Computed values

compound; case; theory; remark; result
Ge(111) covered by IrGa; -; r2SCAN with HSE06 band edges; this method failed its lab check; "n-type Schottky barrier 0.75 eV; p-type Schottky barrier -0.09 eV"
Pm-3m LaB6(111) on Pnma BaCO3(100); -; r2SCAN+rVV10 with HSE06 band edges; this method failed a lab check: a barrier's change between two metals on one substrate; "n-type Schottky barrier 2.63 eV; p-type Schottky barrier 3.63 eV"
V3Si on Si(111), with segregated Au; -; r2SCAN with HSE06 band edges; this method failed its lab check; "n-type Schottky barrier 0.38 eV; p-type Schottky barrier 0.74 eV"
Cu(111)/ZnF2(110) (rutile structure) interface; -; r2SCAN+rVV10 with HSE06 band edges; -; n-type Schottky barrier 1.38 eV
β-Ga2O3(001) covered by AuPb3; -; r2SCAN with HSE06 band edges; this method failed its lab check; "n-type Schottky barrier 0.83 eV; p-type Schottky barrier 3.35 eV"
Si-site Sb at the interface of TiSi2(111) (C54 structure) with silicon (001); 1.12×10¹⁴/cm²; r2SCAN; "an idealized interface; this method failed its lab check"; "electron Schottky barrier height 0.34 eV; Schottky barrier height to p-type material, φ_Bp 0.44 eV"
Fm-3m ZrB12(111) on Pnnm RuP2(010); -; r2SCAN+rVV10 with HSE06 band edges; this method failed a lab check: a barrier's change between two metals on one substrate; "n-type Schottky barrier -0.01 eV; p-type Schottky barrier 1.06 eV"
GaS monolayer on a ZrSiSe electrode; -; r2SCAN+rVV10 with HSE06 band edges; this method failed a lab check: a barrier's change between two contacts, against spectra; "n-type Schottky barrier 1.345 eV; p-type Schottky barrier 1.93 eV"